Within HSE06 ΔSCF on r²SCAN+rVV10 geometries, a Cl atom (in Cl3Hf; bonded to Hf, and to Hf of the surface) of reacted HfCl4 (split into Cl3Hf (on Hf and O) and Cl (on Hf)) on bare amorphous HfO2 (coverage 0.84 per nm²) (remark: its lab check passed, but had no case like this; one small patch, and a learned potential made the glass; other products may be lower) is found to have a core-level Cl 2p3/2 binding energy (from the vacuum level of the adsorbate-free surface, calibrated to one measured line) of 205.07 eV.

An In atom (bonded to 6 O; 3.90 Å from the defect) at interstitial H (charge -1; as H on metal; nearest metals In at 1.7 Å, In at 2.5 Å, In at 3.1 Å, In at 3.3 Å and In at 3.4 Å) in amorphous InZnO_x (In/Zn = 5/1) was studied in LAK on r²SCAN geometries (remark: such values missed their lab check, which had only other elements; a learned potential made the glass; usually not the lowest form at this charge; includes a lasting rearrangement of the glass), where its quadrupole coupling C_Q of ¹¹⁵In equals -295 MHz.

Within r²SCAN, an O atom (bonded to 2 In and 2 Zn; to 3 In and 1 Zn without the defect; 3.22 Å from the defect) at interstitial H (charge -1; as a hydroxyl; nearest metals Zn at 2.3 Å, Zn at 2.4 Å, Zn at 2.5 Å, In at 2.9 Å and Zn at 2.9 Å) in amorphous In-Ga-Zn oxide (In:Ga:Zn = 5:1:6) (remark: such values missed their lab check; a learned potential made the glass; it may ionize in a larger cell; metals trap two of the electrons, and in HSE06 such forms are almost never as stable as charge +1; includes a lasting rearrangement of the glass) is found to have a quadrupole coupling C_Q of ¹⁷O of -2.51 MHz and a field-gradient asymmetry η of 0.41.

Within HSE, Ta on Ge's site in Ge4SeS3 (P-1) (an ordered alloy, on the 2i site with 3 S neighbours at a mean 2.44 Å) is found to have a distance from the Ta atom to its nearest neighbour, S (charge +3) of 2.26 Å, a displacement of the Ta atom from the lattice site (charge +3) of 0.79 Å, a distance from the Ta atom to its nearest neighbour, S (charge +2) of 2.34 Å, a displacement of the Ta atom from the lattice site (charge +2) of 0.62 Å, a distance from the Ta atom to its nearest neighbour, S (charge +1) of 2.39 Å and a displacement of the Ta atom from the lattice site (charge +1) of 0.76 Å.